Calculated properties

| crystal | space group | case | theory | remark | result |
|---|---|---|---|---|---|
| TeS$_2$ | C2 | - | r²SCAN+rVV10 | - | atomic volume 27.0 Å³ per atom |
| InGaTe | P3m1 | +1% uniaxial strain along [0001] | LDA | - | DOS near E$_F$ (about ±0.2 eV) 0.328 states/eV per atom; Fermi-surface average of v$_F$ 8.074 10⁵ m/s; strain energy per atom 0.189 meV/atom; axial stress under uniaxial loading (tensile positive) 0.288 GPa |
| ordered PbSe$_{0.5}$Te$_{0.5}$ | Pmm2 | +2.4% uniaxial strain along [010] | HSE06 | - | longest Pb bond length in the first coordination shell 3.453 angstrom; average strain perpendicular to the loading direction -0.216 % |
| CaCuF6 | R-3 | -0.8% biaxial strain in the (0001) plane | WC | doubtful: the average over energy may be far from the value at the Fermi level itself, and can even change the other way | DOS near E$_F$ (about ±0.2 eV) 0.642 states/eV per atom |
| ordered In$_{0.5}$Al$_{0.5}$Bi | P-4m2 | on the lattice of InAlSb2 | r2SCAN | - | average nearest-neighbor distance 2.738 angstrom; mean distance d$_{avg}$ of the 4 nearest atoms from the Bi site 2.756 angstrom |
| Ti$_2$TaPb | P4/mmm | - | PBEsol | - | formation energy from the elements -0.10 eV/atom |
| HfIrCuIn | F-43m | - | PBEsol | without LO-TO splitting | highest Γ-point phonon frequency 164 cm-1 |
| BaPtZnIn | R3m | - | r²SCAN+SOC | - | atomic volume 26.6 Å³ per atom |
| ordered Sc$_{0.5}$In$_{0.5}$N | C2/m | - | PBEsol | - | lattice parameter a 10.69 angstrom; b-axis lattice constant 3.233 angstrom; c lattice constant 5.567 angstrom; calculated density 6.566 g/cm3; average nearest-neighbor distance 2.252 angstrom; β angle of the conventional unit cell 99.21 degrees |
| Ca$_4$CdTe$_5$ | I4/mmm | - | DD-RSH-CAM | - | theoretical minimum direct band gap 1.696 eV |
| Rb2ZnSnTe4 | I-42m | - | LDA | without LO-TO splitting | highest Γ-point phonon frequency 199 cm-1 |
| Ni$_4$Ag$_4$Ge | I4/mmm | - | PBEsol+SOC | - | theoretical energy band gap 0.00 eV |